* CaGe3S4 (Pm), +2.4% biaxial strain in the (010) plane: DFT-LDA (remark: doubtful: the cells may differ in a second way, such as a distortion that only some of them made, so their differences needn't come from the stated change) volume 20.2 Å^3/atom
* BSiPN₄ (R3, #146), (10-10) biaxial strain, ε = +4.5%: sX-LDA calculated electronic band gap 4.85 eV
* RbSrCO3F (P-6m2): DFT-LDA formation energy per atom -2.77 eV/atom
* Au₃Cu₅ (Cmmm, #65), (001) biaxial strain, ε = +2.4%: DFT (PBEsol) volume 13.7 Å^3/atom
* Ti₄N₂AsSb (P-6m2, #187): r2SCAN meta-GGA phonon-limited basal-plane resistivity at room temperature 34.04 micro-ohm cm, phonon-limited resistivity along the c axis at room temperature 38.08 micro-ohm cm, dimensionless electron–phonon coupling λ_el-ph 0.574, electronic MFP λ_e (T = 300 K) 4.478 nm
* NaLi₃Be₂Te₄ (Cm, #8): r2SCAN meta-GGA volume 23.3 Å^3/atom
* YCuSi (P-62m, #189): DFT (PBEsol) (remark: without LO-TO splitting) highest Γ-point phonon frequency 352 cm^-1
* V3S5Se (Cm): DFT-LDA mean density of states in a window of roughly ±0.2 eV centred on E_F 0.567 states/eV per atom
* TiSnSSe₃ (P3m1, #156), at 1.5 gigapascals: rVV10 (remark: without LO-TO splitting) highest Γ-point phonon frequency 289 cm^-1
* Ta₂TiC₃ (Immm, #71): PBEsol+DMFT largest paramagnetic-state d-shell local moment at long times 0.045 Bohr magnetons, largest instantaneous d-shell magnetic moment 1.507 Bohr magnetons, quasiparticle mass enhancement 1.034
* Ga2BP3 (P3m1), -2.25% biaxial strain in the (0001) plane: PET-OMat-S (machine-learned potential) strain energy 11.41 meV per atom, mean in-plane stress (negative in compression) -4.769 GPa
* Hf₂NbCN (R3m, #160): r2SCAN meta-GGA electron-phonon resistivity at 300 K 38.8 micro-ohm cm